formula  symmetry  case  method  remark  surface energy [J m⁻²]
Pd6P  P21/c  (001) surface  r2SCAN  -  1.55
γ-MgAgSb(331) surface  -  -  r2SCAN  perhaps lowered by a distortion  0.74